Crystal; Symmetry; Case; Functional; Remark; Result
zinc blende GaAs; F-43m; As-site vacancy paired with Zn replacing Ga, net spin 0 μB at charge +2 and 1 μB at charge +1; r2SCAN; "one charge is never the lowest (negative U); other motions may carry the capture; such barriers missed their lab check, and real ones can be far lower"; nonradiative electron capture barrier in the Marcus approximation, charge state +2 before capture 0.05 eV
shorted capacitor of wurtzite Al0.67Sc0.33N (0001) between a platinum (111) bottom electrode and a palladium (111) top electrode; -; 8 cation planes thick, ordered alloy with zigzag chains of the rarer cation, fcc Pt and fcc Pd strained to fit the film, abrupt single-domain model, polarized toward the top interface; r2SCAN+rVV10; the same calculation in HSE06 missed its lab check; "electron barrier height for polarization directed away from the interface 1.82 eV; electron barrier Φ_e at the interface with positive bound polarization charge 1.80 eV; hole injection barrier at the electrode from which the polarization points away 1.45 eV; Schottky barrier for holes Φ_Bp (P toward the contact) 1.47 eV"
CH3C(CH)O adsorbed on Al/Cu-terminated η2-CuAl (001) (b < c < a axis convention); -; -; rev-vdW-DF2; -; "minimum adsorbate–surface C–Al distance 2.08 angstrom; minimum adsorbate–surface O–Al distance 1.82 angstrom; largest C-H bond length inside the adsorbate 1.10 angstrom; length of the longest C-C bond within the adsorbed species 1.50 angstrom; internal C-O bond length of the adsorbate 1.30 angstrom"
adsorbed Ru(CH3)F4 on Al/Ru-terminated RuAl(110); -; -; rev-vdW-DF2; some starts fell apart, so it may be short-lived; "q_Bader(ads) -2.16 e; ΔΦ_ads at an area of 1.01 nm² per adsorbate 0.06 eV; highest harmonic vibrational frequency of the adsorbate 3074 cm⁻¹"
amorphous SiO2 with one OH group to six Si (modelled as Si36O75H6); -; reaction Si-OH + H2S → Si-SH + H2O of one molecule with one Si-OH bond, at one 1.61 Å bond picked as typical, with the attacked Si bonded to 4 O, and the leaving O to 1 H and 1 Si at an angle of 117° to the bond, with the molecule beside it, before it reacts; r2SCAN+rVV10; the glass is a bond-switching model; "interatomic distance from the attacked Si center to the leaving-group O 1.61 angstrom; Si–S_mol distance at the attacked Si 3.62 angstrom; separation of the migrating hydrogen from the molecule-derived sulfur 1.34 angstrom; leaving O–transferred H separation 2.44 angstrom"
reaction CO* → C* + O* on Si-terminated ZrSi2(021) (axes c < a < b); -; -; harmonic transition-state theory on optB88-vdW//rev-vdW-DF2; the same calculation in rev-vdW-DF2 missed its lab check on barriers; "base-10 logarithm of the forward reaction rate constant in s⁻¹ at 200 °C 3.1; base-10 logarithm of the forward reaction rate constant in s⁻¹ at 300 °C 4.6; base-10 logarithm of the forward reaction rate constant in s⁻¹ at 400 °C 5.7; log10 of the backward rate constant in site⁻¹ s⁻¹ at 300 °C and unit coverages -10.7; log10 of the reaction probability per incident gas molecule at 300 °C -1.7"
zinc-blende GaP; F-43m; Pd on Ga's site, charge 0, spin 3/2, about Td symmetry, nucleus: P with 1 Pd at 2.36 Å and 3 Ga at 2.36 Å, 2.36 Å from the atom with the most spin, mean of 4 alike; HSE06; "the ground state is unsure; the isotropic part lacks core polarization"; "weakest principal phosphorus-31 hyperfine coupling 57.5 MHz; ³¹P hyperfine parameter A_yy (principal value of intermediate magnitude) 57.5 MHz; ³¹P A-tensor principal component of greatest magnitude 150 MHz"
bare Cu(111); -; "O atom (bonded to C and Si; one of 2 alike) of intact adsorbed SiPh(OMe)3, coverage 0.67 per nm²"; r2SCAN ΔSCF on r2SCAN+rVV10 geometries; "not checked against measurements; the hole is probably overscreened in this small cell; a charge-transfer final state, so the main line may lie higher"; "core-level O 1s binding-energy shift (relative to O bonded to C and Si in gaseous SiPh(OMe)3, after adding the adsorbate-free surface's work function) 0.27 eV; final-state (screening) part of the O 1s shift (relative to O bonded to C and Si in gaseous SiPh(OMe)3, after adding the adsorbate-free surface's work function) -1.50 eV"
C; Fd-3m; Mo on C's site, charge +2, Mo relaxed off the site, no free-carrier scattering, 1e20 defects/cm³; PBEsol (partly with r2SCAN force constants) + T-matrix and Boltzmann transport; "the same calculation in r2SCAN missed its lab check on dopants that give free carriers; from a small supercell, whose images affect the defect strongly"; "mean phonon relaxation rate due to defect scattering at 4 THz 4.9 ns⁻¹; mean phonon relaxation rate due to defect scattering at 6 THz 110 ns⁻¹; mean phonon relaxation rate due to defect scattering at 8 THz 680 ns⁻¹; mean phonon relaxation rate due to defect scattering at 12 THz 110 ns⁻¹; mean phonon relaxation rate due to defect scattering at 16 THz 190 ns⁻¹; mean phonon relaxation rate due to defect scattering at 24 THz 180 ns⁻¹"
near-interface V_Ga at HfO2/GaAs(110); -; 5.0 Å into the GaAs from interface 2, the lower (110) face of GaAs against HfO2, at a site bonded to 4 As; r2SCAN; "one site in one model; one charge is only metastable; the defect moves or rebonds away from this site; the same calculation in HSE06 missed its lab check"; "defect transition level (+3/+2) above E_V of GaAs -0.04 eV; defect transition level (+3/+1) above E_V of GaAs -0.31 eV; defect transition level (+2/+1) above E_V of GaAs -0.57 eV"
reaction Ru(CH3)Cp(CO)2* → Ru(CH2)Cp(CO)2* + H* on Ru(0001) precovered with 1.9 (Cp) per nm²; -; 1.59 nm² cell; harmonic transition-state theory on RPBE//rev-vdW-DF2; "may be too fast, as any rise to the separated fragments isn't counted; the reactant is unbound in this method, so this means little"; "base-10 logarithm of the forward reaction rate constant in s⁻¹ at 200 °C 7.7; base-10 logarithm of the forward reaction rate constant in s⁻¹ at 300 °C 8.6; base-10 logarithm of the forward reaction rate constant in s⁻¹ at 400 °C 9.2"
CH3CH2I on CH2CHCH2-precovered Rh(111) (3.0 CH2CHCH2/nm²); -; 1.01 nm² cell; optB88-vdW//rev-vdW-DF2; the same calculation in rev-vdW-DF2 missed its lab check on clean surfaces; "E_ads (negative if bound) -1.00 eV; adsorption energy relative to that on the clean surface (positive = destabilized) 0.32 eV"
gas-phase ligand exchange SiH(N(CH3)2)3 + Al(CH3)3 → SiH(CH3)(N(CH3)2)2 + Al(N(CH3)2)(CH3)2; -; -; PBE0-D3(BJ)//ωB97X-D3(BJ); not checked against measurements; enthalpy change from reactants to products at 298 K -28.2 kJ mol⁻¹
[Sn(C2H3O2)2(H2O)2] species in an aqueous medium; -; "distorted seesaw, singlet, ligand bound by 2 carboxyl O; ligand, in any protonation state: acetate"; B3LYP-D4/C-PCM with no outer waters; -; "bond length r(O-H) at the H bearing the most positive charge 0.971 angstrom; zero-point vibrational energy (ZPVE) 389.0 kJ mol⁻¹; CN(Sn) 4"
pristine m-HfO2(001); -; ordered monolayer of the carboxylic acid C13H23F3O2 (R-COOH → RCOO* + H*, R = 12,12,12-trifluorododecyl, H* on a surface anion); optB88-vdW on rev-vdW-DF2 geometries; "not checked against measurements; the surface may rebuild to a lower form; a small difference, which magnifies errors; at one density or more, includes a rearrangement of the surface"; energy change per molecule added on taking the packing density from 2.53 to 3.79 per nm² (negative if energy is released) -3.9 eV
(101)-oriented alpha-cristobalite SiO2 with 4.9 Q3 Si-OH surface sites per nm²; -; "band of the Si-O stretch of OH bonded to Si (mixed with the motion of the slab's own bonds; the higher in wavenumber of 2 such; 2 modes per cell) at the reacting site before the step O-HfCl3* + N2H4 → O-HfCl2(NHNH2)* + HCl (earlier: HfCl4 binds at O-H and loses Cl as HCl), 1.6 nm² cell"; PBEsol; not checked against measurements; infrared intensity per cell for polarization perpendicular to the surface 4.5 km/mol